## H46C27Si17O10 glass (ρ = 2.289 g/cm³)
r²SCAN+rVV10 results
remark: a learned potential made the glass
modulus of elasticity in tension: 124 GPa
mean nearest-neighbour bond distance: 1.744 Å
formation energy E_f: -0.441 eV atom⁻¹
hydrostatic pressure P: 13 GPa

## glassy Fe61B29Cu10
r2SCAN results
remark: a learned potential made the glass
material density: 7.295 g cm⁻³
mean coordination number (MCN): 11.9
mean nearest-neighbour bond distance: 2.410 Å
formation energy E_f: 0.0289 eV atom⁻¹

## Si0.86Ca0.14O1.24N0.41 glass
r²SCAN+rVV10 results
remark: a learned potential made the glass
material density: 2.543 g cm⁻³
modulus of elasticity in tension: 92.1 GPa
average cation coordination number: 4.26
mean nearest-neighbour bond distance: 1.817 Å
formation energy E_f: -2.47 eV atom⁻¹

## Al2O3-SiO2-TiO2 glass (46 mol% Al2O3 and 7.3 mol% TiO2, balance SiO2)
r²SCAN+rVV10 results
remark: a learned potential made the glass
material density: 2.843 g cm⁻³
modulus of elasticity in tension: 107 GPa
average cation coordination number: 4.36
mean nearest-neighbour bond distance: 1.756 Å
formation energy E_f: -3.09 eV atom⁻¹

## B0.45N0.45H0.1 glass (ρ = 3.070 g/cm³)
r²SCAN+rVV10 results
remark: a learned potential made the glass
modulus of elasticity in tension: 530 GPa
mean coordination number (MCN): 3.75
mean nearest-neighbour bond distance: 1.540 Å
formation energy E_f: -0.803 eV atom⁻¹
hydrostatic pressure P: 16 GPa

## Se64Sb25Ge11 glass
r²SCAN with HSE06's shift results
remark: a learned potential made the glass
refractive index at a wavelength of 1550 nm: 2.939

## Se50Te31Ge19 glass
r2SCAN results
remark: a learned potential made the glass
static dielectric constant: 13.6

## Se40Sb24.5As24Ge11.5 glass
HSE06 results
remark: a learned potential made the glass
computed gap without tail states: 1.63 eV

## ZrO2/CaO/B2O3-doped SiO2 glass (9.3 mol% ZrO2, 5.2 mol% CaO and 3.1 mol% B2O3)
r2SCAN results
remark: a learned potential made the glass
static dielectric constant: 4.83

## Sn0.8Zn0.2O1.8 glass
r²SCAN with HSE06's shift results
remark: a learned potential made the glass
refractive index at a wavelength of 633 nm: 2.086

## Si63N28O9 glass (ρ = 2.345 g/cm³)
r²SCAN+rVV10 results
remark: a learned potential made the glass
modulus of elasticity in tension: 128 GPa
mean nearest-neighbour bond distance: 2.010 Å
formation energy E_f: -0.720 eV atom⁻¹
hydrostatic pressure P: -4.1 GPa

## SiO2-B2O3-ZrO2 glass (20.5 mol% B2O3 and 8.4 mol% ZrO2, balance SiO2)
r2SCAN results
remark: a learned potential made the glass
static dielectric constant: 4.44

## amorphous Zn56In28Sn11Al5 oxide
r²SCAN with HSE06's shift results
remark: a learned potential made the glass
refractive index at a wavelength of 633 nm: 2.078

## amorphous B50Al29Y21 oxide
r2SCAN results
remark: a learned potential made the glass
static dielectric constant: 8.59

## P0.1Se0.9 glass
r²SCAN+rVV10 results
remark: a learned potential made the glass
material density: 4.033 g cm⁻³
modulus of elasticity in tension: 12.4 GPa
mean coordination number (MCN): 2.10
mean nearest-neighbour bond distance: 2.336 Å
formation energy E_f: 0.0803 eV atom⁻¹

## amorphous Si60Mg34Ti6 oxynitride with 28% N
r2SCAN results
remark: a learned potential made the glass
computed band gap including tail states: 2.44 eV